{"formula": "w-AlN", "case": "Zr substituting for Al adjacent to Zn substituting for Al (Zr_Al–Zn_Al), charge +1, spin 1/2, about Cs symmetry, nucleus: N with 4 Al at 1.89 to 1.90 Å, 2.92 Å from the atom with the most spin", "xc": "DFT-HSE06", "¹⁴N principal hyperfine coupling constant (smallest in magnitude) [MHz]": -0.01, "nitrogen-14 hyperfine interaction tensor eigenvalue with the middle absolute value [MHz]": 0.02, "¹⁴N HFC tensor principal value of greatest magnitude [MHz]": 7.89, "core-polarization contribution to the ¹⁴N isotropic hyperfine coupling constant [MHz]": -2.51}
{"formula": "wurtzite GaN", "sg": "P63mc, No. 186", "case": "Mn substituting for Ga adjacent to B substituting for Ga (Mn_Ga–B_Ga), charge +2, spin 1, about Cs symmetry, nucleus: N with 1 Mn at 1.69 Å and 2 Ga at 2.00 Å, 1.69 Å from the atom with the most spin", "xc": "DFT-HSE06", "¹⁴N principal hyperfine coupling constant (smallest in magnitude) [MHz]": -0.89, "nitrogen-14 hyperfine interaction tensor eigenvalue with the middle absolute value [MHz]": -3.46, "¹⁴N HFC tensor principal value of greatest magnitude [MHz]": -7.85, "core-polarization contribution to the ¹⁴N isotropic hyperfine coupling constant [MHz]": 2.75}
{"formula": "c-BN", "case": "Ni substituting for B (Ni_B), charge +1, spin 1, about Cs symmetry, nucleus: N with 3 B at 1.53 to 1.57 Å and 1 Ni at 1.77 Å, 1.77 Å from the atom with the most spin, mean of 2 alike", "xc": "DFT-HSE06", "¹⁴N principal hyperfine coupling constant (smallest in magnitude) [MHz]": 0.96, "nitrogen-14 hyperfine interaction tensor eigenvalue with the middle absolute value [MHz]": 3.18, "¹⁴N HFC tensor principal value of greatest magnitude [MHz]": 19.9, "core-polarization contribution to the ¹⁴N isotropic hyperfine coupling constant [MHz]": -5.92}